HSE06 ΔSCF on r²SCAN+rVV10 geometries gives a surface F atom (bonded to Al, and to In of the adsorbate; 0.1 Å below the adsorbate-free surface's top heavy atom; one of 2 alike) beside reacted InMe3 (split into C2H6In (on F) and CH3 (on Al)) on a-Al$_{2}$O$_{3}$ with F coverage of 7.2 nm⁻² (coverage 0.90 per nm²) (remark: its lab check passed, but had no case like this; one small patch, and a learned potential made the glass; the surface is metastable, as it has a lower form; other products may be lower) a F 1s binding energy (referenced to the vacuum level of the adsorbate-free surface, calibrated to one measured line) of 692.55 eV.

PBEsol ΔSCF on r²SCAN+rVV10 geometries predicts that an F atom (bonded to C; one of 6 alike) of intact adsorbed hexafluoroacetylacetone (enol) on bare Si(100), with buckled dimers (p(2×2)) (coverage 0.85 per nm²) (remark: its lab check passed, but had no case like this) has a F 1s binding energy (referenced to the vacuum level of the adsorbate-free surface, calibrated to one measured line) of 693.00 eV.

r²SCAN ΔSCF on r²SCAN+rVV10 geometries gives an F atom (bonded to Al; accepting an H bond from O; one of 2 alike) of intact adsorbed AlF3 on α-cristobalite SiO$_{2}$(101) surface with 4.9 single silanol groups per nm² (coverage 0.61 per nm²) (remark: its lab check passed, but had no case like this) a F 1s binding energy (referenced to the vacuum level of the adsorbate-free surface, calibrated to one measured line) of 691.52 eV.

r²SCAN ΔSCF on r²SCAN+rVV10 geometries predicts that an F atom (in F5Mo; bonded to Mo; one of 3 alike) of reacted MoF6 (split into F5Mo (on Hf and O) and F (on Hf)) on bare (-111) surface of monoclinic HfO$_{2}$ (coverage 0.76 per nm²) (remark: its lab check passed, but had no case like this; other products may be lower; less sure, as electrons probably drifted into a level that the hole pulls down) has a F 1s binding energy (referenced to the vacuum level of the adsorbate-free surface, calibrated to one measured line) of 690.33 eV.